Calculated properties

HSE06 hybrid DFT run on ZnWN2 in P63mc finished: calculated band gap = 0.3 eV
HSE06 hybrid DFT run on Be2Ge5N8 in Pnma finished: calculated band gap = 4.0 eV
HSE06 hybrid DFT run on O6Sc3Y in Ia-3 finished: calculated band gap = 5.4 eV
DD-r2SCANH with spin-orbit coupling run on MoO4Zn in I-4 finished: calculated band gap = 8.6 eV [measured: MoO4Zn (wolframite, P2/c): band gap 3.22 eV]